Calculated properties

pristine wurtzite ZnO(101̄0), Si atom (in H2ISi; bonded to 2 H and I, and to O of the surface) of reacted SiH2I2 (split into H2ISi (on O and Zn) and I (on Zn)), adsorbate coverage of 0.75 per nm² by r2SCAN ΔSCF on r2SCAN+rVV10 geometries (remark: not checked against measurements; other products may be lower) → E_B(Si 2p3/2) − E_B(Si 2p3/2, Si bonded to 2 H and 2 I in SiH₂I₂ gas) -1.00 eV, Si 2p3/2 core-level shift excluding final-state screening (vs. Si coordinated to 2 H and 2 I in SiH₂I₂ gas) -0.11 eV, Si 2p3/2 binding energy shift due to final-state effects (reference: Si attached to 2 H and 2 I in an isolated SiH₂I₂ molecule) -0.89 eV
uncovered (100) face of copper, Si atom (in Cl3Si; bonded to 3 Cl, and to Cu of the surface) of reacted SiCl4 (split into Cl3Si (on Cu) and Cl (on Cu)), adsorbate coverage of 0.99 per nm² by RPBE ΔSCF on r2SCAN+rVV10 geometries (remark: not checked against measurements; other products may be lower) → shift in Si 2p3/2 core ionisation energy (binding energy plus adsorbate-free surface work function) relative to silicon attached to 4 Cl in SiCl₄ gas -4.05 eV
amorphous HfO2 with 6.7 OH per nm², Si atom (bonded to 2 F, and to O of the surface) of intact adsorbed SiF2, coverage 0.84 per nm² by r2SCAN ΔSCF on r2SCAN+rVV10 geometries (remark: not checked against measurements; one small patch, and a learned potential made the glass) → Si 2p3/2 CLS relative to Si coordinated to 2 F in an isolated SiF₂ molecule -3.52 eV, Si 2p3/2 BE shift, initial-state part (reference: Si bonded to 2 F in gas-phase SiF₂) -1.67 eV, Si 2p3/2 core-level shift minus its initial-state part, relative to Si bonded to 2 F in gas-phase SiF₂ -1.85 eV
bare TiN(100), Si atom (in SiH3; bonded to 3 H, and to 2 Ti of the surface) of the adsorbed product of the step SiH4 → SiH3* + H*, coverage 0.86 per nm² by PBEsol ΔSCF on r2SCAN+rVV10 geometries (remark: not checked against measurements; the program warned about the relaxation's electronic state; the product may have lower forms) → shift in Si 2p3/2 core ionisation energy (binding energy plus adsorbate-free surface work function) relative to silicon attached to 4 H in SiH₄ gas -4.51 eV
hydroxylated anatase TiO₂ (001) facet with 4.7 singly coordinated OH groups per nm², Si atom (in Cl3Si; bonded to 3 Cl, and to O of the surface) of the adsorbed product of the step O-H* + SiCl4 → O-SiCl3* + HCl, adsorbate coverage of 0.78 per nm² by HSE06 ΔSCF on r2SCAN+rVV10 geometries (remark: not checked against measurements; the real surface's full reconstruction is left out; the product may have lower forms) → Si 2p3/2 CLS relative to Si coordinated to 4 Cl in an isolated SiCl₄ molecule -1.42 eV
Ru(0001) with 1 ML of H in fcc sites, Si atom (in a molecule with no bond to the surface; bonded to N and 3 C) of intact adsorbed SiMe3(NMe2), adsorbate coverage of 0.99 per nm² by PBEsol ΔSCF on r2SCAN+rVV10 geometries (remark: not checked against measurements; the hole is probably overscreened in this small cell) → core-level Si 2p3/2 binding-energy shift (relative to Si bonded to N and 3 C in gaseous SiMe3(NMe2), after adding the adsorbate-free surface's work function) -0.67 eV
α-cristobalite SiO₂(101) with 4.9 Q³ silanols/nm², Si atom (in C2H7O3Si; bonded to O and 2 C, and to O of the surface) of the adsorbed product of the step O-SiHMe2* + O3 → O-SiMe2(OOOH)* (earlier: SiH2Me2 binds at O-H and loses H as H2), adsorbate coverage of 0.61 per nm² by HSE06 ΔSCF on r2SCAN+rVV10 geometries (remark: not checked against measurements; the product may have lower forms) → core-level Si 2p3/2 binding-energy shift (relative to Si bonded to 2 H and 2 C in gaseous SiH2Me2) 0.92 eV
hydroxylated monoclinic ZrO2(-111), with 4.5 bridging OH per nm², Si atom (bonded to C and 2 Cl, and to 2 O of the surface) of intact adsorbed Si(nPr)Cl3, coverage 0.75 per nm² by r2SCAN ΔSCF on r2SCAN+rVV10 geometries (remark: not checked against measurements; partly dissociated, with a bond stretched by over 18%; at best metastable, as a reacted form is lower; a bond of the surface opens) → core-level Si 2p3/2 binding-energy shift (relative to Si bonded to C and 3 Cl in gaseous Si(nPr)Cl3) -1.86 eV, initial-state part of the Si 2p3/2 shift (relative to Si bonded to C and 3 Cl in gaseous Si(nPr)Cl3) -0.54 eV, final-state (screening) part of the Si 2p3/2 shift (relative to Si bonded to C and 3 Cl in gaseous Si(nPr)Cl3) -1.32 eV
Mo(110)-(2×1)-O (θ = 1/2, 3-fold hollow sites), Si atom (in SiH3; bonded to 3 H, and to O of the surface) of the adsorbed product of the step SiH3(NiPr2) → SiH3* + NiPr2*, adsorbate coverage of 0.89 per nm² by r2SCAN ΔSCF on r2SCAN+rVV10 geometries (remark: not checked against measurements; the product may have lower forms) → Si 2p3/2 CLS (reference: Si bonded to 3 H and N in SiH₃(NiPr₂) gas, WF of the adsorbate-free surface added) 0.09 eV, initial-state part of the Si 2p3/2 shift (relative to Si bonded to 3 H and N in gaseous SiH3(NiPr2), after adding the adsorbate-free surface's work function) 1.95 eV, final-state (screening) part of the Si 2p3/2 shift (relative to Si bonded to 3 H and N in gaseous SiH3(NiPr2), after adding the adsorbate-free surface's work function) -1.86 eV
zinc-blende ZnS(110) with a monolayer of H₂S (one per top-layer Zn) that is one-third dissociated to SH and H, Si atom (in Cl5Si2; bonded to 3 Cl and Si) of the adsorbed product of the step S-H* + Si2Cl6 → S-Si(SiCl3)Cl2* + HCl (SiCl3 = trichlorosilyl), adsorbate coverage of 0.82 per nm² by r2SCAN ΔSCF on r2SCAN+rVV10 geometries (remark: not checked against measurements; the surface is metastable, as it has a lower form; the product may have lower forms) → Si 2p3/2 core-level shift (CLS) from the line of Si with bonds to 3 Cl and to Si in gas-phase Si₂Cl₆ -1.44 eV, ΔBE_initial-state(Si 2p3/2) vs. Si bonded to 3 Cl and Si in Si₂Cl₆(g) -0.40 eV, ΔBE_final-state(Si 2p3/2) vs. Si bonded to 3 Cl and Si in Si₂Cl₆(g) -1.04 eV
Pt(111) with one fcc-bound O atom per four top-layer Pt atoms (2×2 periodicity), Si atom (in C3H9Si; bonded to 3 C, and to O of the surface) of reacted SiMe3Cl (split into C3H9Si (on O) and Cl (on Pt)), adsorbate coverage of 0.94 per nm² by r2SCAN ΔSCF on r2SCAN+rVV10 geometries (remark: not checked against measurements; other products may be lower) → vacuum-referenced Si 2p3/2 binding-energy shift (work function of the adsorbate-free surface added) vs. Si bonded to 3 C and Cl in gas-phase trimethylsilyl chloride -1.07 eV, initial-state part of the Si 2p3/2 shift (relative to Si bonded to 3 C and Cl in gaseous SiMe3Cl, after adding the adsorbate-free surface's work function) 0.69 eV, final-state (screening) part of the Si 2p3/2 shift (relative to Si bonded to 3 C and Cl in gaseous SiMe3Cl, after adding the adsorbate-free surface's work function) -1.76 eV